Compound; Case; Theory; Remark; Result
interstitial H near the interface of Al2O3 on cation-terminated In0.5Ga0.5As(001); 4.4 Å into the amorphous Al2O3 from interface 1, the upper cation-terminated (001) face of In0.5Ga0.5As against Al2O3, bonded to 1 O at charge +1, bonded to 1 Al at charge -1; TASK; "one site in one model; one charge is only metastable; the same calculation in HSE06 missed its lab check"; ε(0/-1) − E_VBM, In0.5Ga0.5As -0.90 eV
Ga on As's site near the interface of pseudomorphic In0.5Ga0.5As on InP(001); 1.0 Å into the In0.5Ga0.5As from interface 1, at a site bonded to 1 Ga + 3 In; HISS; "one site in one model; one charge is only metastable; not converged with the cell's size; the same calculation in HSE06 missed its lab check"; "ε(+2/+1) − E_VBM, In0.5Ga0.5As -0.29 eV; ε(+1/0) − E_VBM, In0.5Ga0.5As -0.01 eV"